Computed values

Au$_2$HfRh (Cmcm) | r²SCAN | density of states at the Fermi level with spin-orbit coupling: 0.43 per eV per atom
NaBaAsF6 (P312) | r²SCAN | in-plane (ab) electron effective mass: 1.2 m₀ | electron effective mass along c: 1.4 m₀
Cl$_4$Cs$_2$F$_2$Te (I4/mmm) | r2SCAN+rVV10 shifted to the HSE06 gap | direct absorption edge (α = 1 μm⁻¹): 3.78 eV | theoretical optical absorption onset relative to E$_g$: 0.35 eV | direct absorption edge (α = 10 μm⁻¹): 3.78 eV | direct absorption coefficient at 589 nm: 0.00 per μm | ideal solar cell efficiency for a 0.5 μm thick absorber with direct absorption only: 0.3 %
NiPtRuTi (Pmmm) | r²SCAN | magnetic moment per atom: 0.15 μB per atom
CdCl$_8$CsFe$_2$ (P-1) | r2SCAN+U+rVV10 | electron DOS effective mass: 11 m₀ | effective density of states at the conduction band edge at 300 K: 9.6e+20 cm⁻³ | spacing of the two lowest conduction bands in the spin channel of the CBM: 0.00 eV | separation between the spin-up and spin-down conduction band minima: 2.27 eV | m$_h$*: 20 m₀ | hole DOS effective mass: 6.9 m₀
ordered Mg$_{0.5}$Zn$_{0.5}$Pt (I4/mmm) | r²SCAN | density of states at the Fermi level with spin-orbit coupling: 0.23 per eV per atom | cohesive energy including spin-orbit coupling: 4.11 eV per atom
rutile-type nickel(II) fluoride | r2SCAN+U | band gap pressure coefficient: 3.8 meV/GPa | theoretical hydrostatic deformation potential of the gap (dE_g/dlnV): -0.47 eV | theoretical direct band gap deformation potential ∂E$_g$,dir/∂ln V: -0.46 eV | relative change in magnetic moment per unit volumetric strain, (dM/M)/(dV/V): 0.05 | bulk modulus: 124 GPa [experimental value: bulk modulus 119.75 GPa (298 K, isothermal)]
Co$_2$Dy$_6$Ga (Immm) | r²SCAN | Bader volume averaged over Dy sites: 22.2 Å3 | Bader volume averaged over Co sites: 23.8 Å3 | Bader volume averaged over Ga sites: 34.4 Å3
NiPdSi$_2$Sr (I-4m2) | r²SCAN | reflectance trough wavelength: 480 nm | R$_{min}$ at the reflectivity dip: 36 %
La12Co5S (C2/m) | r2SCAN+rVV10 | N(E$_F$): 0.73 per eV per atom
Bi$_4$Th$_3$ (I-43d) | r2SCAN+rVV10 | ΔE$_f$: -0.82 eV per atom
ISSm (R-3m) | r2SCAN+rVV10 shifted to the HSE06 gap (remark: 4f levels left out) | direct absorption edge (α = 1 μm⁻¹): 3.64 eV | theoretical optical absorption onset relative to E$_g$: 0.35 eV | direct absorption edge (α = 10 μm⁻¹): 4.20 eV | direct absorption coefficient at 589 nm: 0.00 per μm | ideal solar cell efficiency for a 0.5 μm thick absorber with direct absorption only: 0.7 %
Ti2Pt2Zn (P4/mbm) | r²SCAN | magnitude of the Zn quadrupole coupling constant: 12.8 MHz | max. NQR freq. (Zn): 3.83 MHz
F$_8$O$_2$SrV$_2$ (C2/m) | HSE06 | theoretical min. direct gap: 5.27 eV | theoretical band gap with SOC: 5.27 eV
CsMoO$_6$Ta (Imma) | HSE06 | theoretical min. direct gap: 3.51 eV | theoretical band gap with SOC: 3.45 eV | theoretical direct gap E$_g$,dir with spin-orbit coupling included: 3.50 eV
FeMo$_2$NbSe$_8$ (Pmm2) | r2SCAN+rVV10 | NN Fe–Se separation: 2.44 Å | NN Mo–Se separation: 2.53 Å | NN Nb–Se separation: 2.54 Å
Ni8SbAs2 (C2/m) | r²SCAN | As 4s electron count per atom (filled states): 1.6 | occupied As 4s band center relative to the Fermi level: -12.88 eV | As 4p electron count per atom (filled states): 3.8 | occupied As 4p band center relative to the Fermi level: -5.54 eV
Ti4GaAs (P4/mcc) | r²SCAN | smallest arsenic–arsenic separation d$_{min}$: 2.55 Å | smallest gallium–gallium separation d$_{min}$: 2.55 Å | smallest titanium–titanium separation d$_{min}$: 2.64 Å
NbPt$_3$Ta$_2$ (Pmma) | r²SCAN | color coordinate L*: 83 | a* coordinate in CIELAB color space: -1 | b*: 6 | CIELAB chroma: 6
Al$_8$Hf$_3$Y (R3m) | r²SCAN | Y-site V$_{zz}$: -0.84 ×10²¹ V/m² | EFG asymmetry parameter η at the Y site: 0.00
CsCl-type AgLa | r²SCAN | NN La–Ag separation: 3.31 Å
BrCeCl$_3$ (C2/m) | r2SCAN+rVV10 | VB1–VB2 splitting: 0.18 eV
YCo2RhSi2 (Imma) | r²SCAN | mean atomic volume: 14.1 Å³ per atom
Ag$_2$Ga$_4$Mg (Imm2) | r²SCAN | absorption cross section per unit volume of a small sphere in water from 400 to 700 nm: 9.7 μm²/μm³ | absorption cross section per unit volume of a small sphere in water from 700 to 1350 nm: 1.9 μm²/μm³